First-principles data

r2SCAN predicts that a (100) film of IrO2 (about 9 Å thick, with S for the outermost O) has a DOS within ~0.2 eV of EF of 0.512 states/eV per atom.

LDA predicts that the (112̄0) facet of Pt₂CuIn₄ intermetallic (R3̄m) (10.7 Å slab) has a DOS within ~0.2 eV of EF of 0.479 states/eV per atom.

GAM gives La₃CoGa₃Sn₂ intermetallic (P6̄2m) a DOS within ~0.2 eV of EF of 0.701 states/eV per atom.

HISS predicts that the (100) surface of La3Ni7Cu2 (C2/m) (4.1 Å film) has a DOS within ~0.2 eV of EF of 0.229 states/eV per atom.

LDA gives the calcium gallium germanide Ca₃Ga₂Ge₂ (Immm) a DOS within ~0.2 eV of EF of 0.266 states/eV per atom.

r2SCAN gives the (10-11) surface of Rh2Co3 (R-3m) (8.9 Å film) a DOS within ~0.2 eV of EF of 0.984 states/eV per atom, a spin polarisation of the electronic states near the Fermi level of -55.77 % and a maximum site-projected spin moment of 2.211 μB.

r2SCAN predicts that the (100) facet of tantalum silicide Ta₂Si (Pnma) (13.4 Å slab) has a DOS within ~0.2 eV of EF of 0.529 states/eV per atom.

r2SCAN predicts that the (101) facet of strontium nickel germanide SrNi₂Ge₂ (I4/mmm) (11.5 Å slab) has a DOS within ~0.2 eV of EF of 0.632 states/eV per atom.

BEEF-vdW gives TaV2Co5 (I4/mmm) a DOS within ~0.2 eV of EF of 1.003 states/eV per atom.

AM05 gives the (010) facet of HfNb₁₁ intermetallic (Cmmm) (13.9 Å slab) a DOS within ~0.2 eV of EF of 1.405 states/eV per atom.

r2SCAN predicts that the (100) facet of V₅GaAl₂ intermetallic (I4/mmm) (7.3 Å slab) has a DOS within ~0.2 eV of EF of 0.817 states/eV per atom.

PBEsol predicts that a (010)-oriented film of tantalum niobium phosphide Ta₂NbP (thickness ≈ 14 Å, indices referred to the ordered cell, Zr substituted for the outermost Nb) has a DOS within ~0.2 eV of EF of 0.689 states/eV per atom.

PBEsol gives the (101) surface of Ba4Ga (I4/m) (11.6 Å film) a DOS within ~0.2 eV of EF of 1.240 states/eV per atom.

PBEsol predicts that a (0001)-oriented film of Co (slab thickness of about 10 Å) has a DOS within ~0.2 eV of EF of 0.952 states/eV per atom, a spin polarisation of the electronic states near the Fermi level of -66.89 % and a maximum site-projected spin moment of 1.663 μB.

HSE06 predicts that the (101̄0) facet of zirconium iron aluminum silicide Zr₃FeAl₃Si₂ (P6̄2m) (17.1 Å slab) has a DOS within ~0.2 eV of EF of 0.334 states/eV per atom.

PBEsol gives the (001) facet of Pt₅Ni₇ intermetallic (C2/m) (5.5 Å slab) a DOS within ~0.2 eV of EF of 1.673 states/eV per atom, a spin polarisation of the electronic states near the Fermi level of -54.19 % and a maximum site-projected spin moment of 0.852 μB.